DFT results

RhZn7 (space group #225) by OFR2 -> density of states within about 0.4 eV of the Fermi level 0.341 states/eV per atom
BaTiV2O8 (space group P-3m1), (10-10) surface, 9.5 Å film by vdW-DF3-opt1 -> calculated band gap 2.63 eV
In3NSb2 (space group #119) by r²SCAN -> density of states within about 0.4 eV of the Fermi level 0.219 states/eV per atom
SrMg8Zn4 (space group #12) by r²SCAN+D3(BJ) (remark: doubtful) -> density of states within about 0.4 eV of the Fermi level 0.354 states/eV per atom
(1 0 0) Hf2Au3 surface (space group #129), film thickness 5.3 Å by PBEsol -> surface energy 2.11 J/m2
KMo6S8 (space group #148) by HSE06 -> density of states within about 0.4 eV of the Fermi level 0.437 states/eV per atom
(1 0 0) CsTl2NbTe4 surface (space group #121), film thickness 20.5 Å by HSE06 -> electron affinity 3.68 eV
ordered In0.6Al0.4P0.2As0.8 (space group #44) by HSE06 -> calculated widest gap near the Fermi level 1.347 eV, calculated gap between filled and empty levels 1.347 eV
(10-10) thallous nitrite surface (space group #152), film thickness 6.4 Å by HSE12s -> electron affinity 2.67 eV
ordered Mg0.25Cd0.75S0.25Se0.75 (space group #6) by SCAN -> calculated widest gap near the Fermi level 1.573 eV, calculated gap between filled and empty levels 1.573 eV
Ga3Al2N4P (space group #8), Pb dopant on a Ga site (next to 4 N), 1 out of 9 by r²SCAN -> lattice constant a 5.721 Å, lattice constant b 3.304 Å, lattice constant c 13.83 Å, mean distance from the doped site to its 4 nearest neighbours 2.382 Å, change in volume per atom 3.511 %
cesium dibromoiodate(I) (space group #166), (11-20)-oriented surface, film thickness 9.6 Å by PBEsol -> calculated smallest direct gap 1.842 eV